Calculations on Fe(C₆H₄O₂)₃³⁻ (aq) (octahedral, sextet, ligand bound by 6 phenolic O; ligand, in any protonation state: catecholate) with B3LYP-D4/C-PCM with no outer waters yield a d(Fe–O_phenolic) of 2.051 Å.